{"formula": "MgAl₂B₄", "sg": "Immm", "xc": "r²SCAN", "logarithmic moment ω_log of the Eliashberg spectral function at the r2SCAN level [meV]": 55.7, "λ⟨ω²⟩ (r2SCAN) [meV²]": 1112}
{"formula": "TiTcSb", "sg": "I4/mmm", "xc": "r²SCAN", "logarithmic moment ω_log of the Eliashberg spectral function at the r2SCAN level [meV]": 17.3, "λL (clean limit) [nm]": 74, "ξ_clean (r²SCAN) [nm]": 129, "relative width of the superconducting gap distribution on the Fermi surface (r2SCAN functional) [%]": 60, "λ⟨ω²⟩ (r2SCAN) [meV²]": 217}
{"formula": "HfRhGe", "sg": "P-62m", "xc": "r²SCAN", "logarithmic moment ω_log of the Eliashberg spectral function at the r2SCAN level [meV]": 10.7, "intrinsic London penetration depth calculated with r²SCAN [nm]": 90, "ξ_clean (r²SCAN) [nm]": 73, "relative width of the superconducting gap distribution on the Fermi surface (r2SCAN functional) [%]": 84, "λ⟨ω²⟩ (r2SCAN) [meV²]": 139}
{"formula": "SrPdSi3", "sg": "I4mm", "xc": "r²SCAN", "logarithmic moment ω_log of the Eliashberg spectral function at the r2SCAN level [meV]": 20.1, "intrinsic London penetration depth calculated with r²SCAN [nm]": 47, "ξ_clean (r²SCAN) [nm]": 249, "relative width of the superconducting gap distribution on the Fermi surface (r2SCAN functional) [%]": 47, "λ⟨ω²⟩ (r2SCAN) [meV²]": 357}
{"formula": "NaCuH₃", "sg": "I4/mcm", "xc": "r²SCAN", "logarithmic moment ω_log of the Eliashberg spectral function at the r2SCAN level [meV]": 82.9, "intrinsic London penetration depth calculated with r²SCAN [nm]": 47, "ξ_clean (r²SCAN) [nm]": 165, "relative width of the superconducting gap distribution on the Fermi surface (r2SCAN functional) [%]": 28, "λ⟨ω²⟩ (r2SCAN) [meV²]": 4992}
{"formula": "La₁₀Dy₂Al₃Sn", "sg": "Pm", "xc": "r²SCAN", "logarithmic moment ω_log of the Eliashberg spectral function at the r2SCAN level [meV]": 5.7, "intrinsic London penetration depth calculated with r²SCAN [nm]": 147, "clean-limit coherence length [nm]": 12, "relative width of the superconducting gap distribution on the Fermi surface (r2SCAN functional) [%]": 31, "λ⟨ω²⟩ (r2SCAN) [meV²]": 105}
{"formula": "Li4CdB4", "sg": "P-3m1", "xc": "r²SCAN", "logarithmic moment ω_log of the Eliashberg spectral function at the r2SCAN level [meV]": 43.0, "intrinsic London penetration depth calculated with r²SCAN [nm]": 53, "ξ_clean (r²SCAN) [nm]": 292, "relative width of the superconducting gap distribution on the Fermi surface (r2SCAN functional) [%]": 209, "λ⟨ω²⟩ (r2SCAN) [meV²]": 2095, "superconducting thermodynamic critical field Bc at T = 0 K [mT]": 17}
{"formula": "HfAs", "sg": "Fm-3m", "xc": "r²SCAN", "logarithmic moment ω_log of the Eliashberg spectral function at the r2SCAN level [meV]": 7.9, "λL (clean limit) [nm]": 44, "ξ_clean (r²SCAN) [nm]": 71, "relative width of the superconducting gap distribution on the Fermi surface (r2SCAN functional) [%]": 60, "λ⟨ω²⟩ (r2SCAN) [meV²]": 130}
{"formula": "A15 Nb3Sn", "sg": "Pm-3n", "xc": "r²SCAN", "logarithmic moment ω_log of the Eliashberg spectral function at the r2SCAN level [meV]": 13.1, "intrinsic London penetration depth calculated with r²SCAN [nm]": 95, "ξ_clean (r²SCAN) [nm]": 4, "relative width of the superconducting gap distribution on the Fermi surface (r2SCAN functional) [%]": 39, "λ⟨ω²⟩ (r2SCAN) [meV²]": 476}
{"formula": "LaCuAl₄Si₂", "sg": "P4/mmm", "xc": "r²SCAN", "logarithmic moment ω_log of the Eliashberg spectral function at the r2SCAN level [meV]": 13.3, "intrinsic London penetration depth calculated with r²SCAN [nm]": 67, "ξ_clean (r²SCAN) [nm]": 250, "relative width of the superconducting gap distribution on the Fermi surface (r2SCAN functional) [%]": 55, "λ⟨ω²⟩ (r2SCAN) [meV²]": 299}
{"formula": "LaCuCd", "sg": "P-62m", "xc": "r²SCAN", "logarithmic moment ω_log of the Eliashberg spectral function at the r2SCAN level [meV]": 9.0, "intrinsic London penetration depth calculated with r²SCAN [nm]": 72, "ξ_clean (r²SCAN) [nm]": 99, "relative width of the superconducting gap distribution on the Fermi surface (r2SCAN functional) [%]": 22, "λ⟨ω²⟩ (r2SCAN) [meV²]": 78, "superconducting thermodynamic critical field Bc at T = 0 K [mT]": 36}